First-principles data

- cyclo-CCH₂CH₂CHCCH₂CHCH adsorption structure on Rh(100): rev-vdW-DF2 (remark: this method missed its lab check) formation energy (against CH4(g) and H2(g)) 6.21 eV